DFT results

r²SCAN+rVV10 run on single Cu adatom on one layer of pseudomorphic Ti on Ta(110) (remark: not checked against measurements; the added element's arrangement is assumed) finished: hopping barrier along the easiest diffusion direction = 0.274 eV
r²SCAN + SOC run on ScRhSi2 (space group Pnma), r2SCAN structure, axes b < a < c finished: resistivity–mean free path product for transport along a, constant-λ approximation = 40.1 ×10⁻¹⁶ Ω m², b-axis ρ₀λ figure of merit in the constant-mean-free-path approximation = 23.2 ×10⁻¹⁶ Ω m², c-axis ρ₀λ figure of merit in the constant-mean-free-path approximation = 130 ×10⁻¹⁶ Ω m², resistivity-mean free path product ρλ in the constant-λ approximation (from the orientationally averaged conductivity) = 39.7 ×10⁻¹⁶ Ω m²
ωB97M-V//ωB97X-D3(BJ) run on the gas-phase dissociation MoCl2(NMe2) → MoCl(NMe2) + Cl (remark: not checked against measurements) finished: energy required to break the bond at T = 0 K = 4.33 eV
ωB97M-V//r²SCAN+rVV10 run on HF adsorbed on hydroxylated monoclinic ZrO2(-111), with 4.5 bridging OH per nm², coverage 0.75 per nm², intact (remark: not checked against measurements; at best metastable, as a reacted form is lower in r2SCAN+rVV10) finished: binding energy to the surface (negative if bound) = -0.85 eV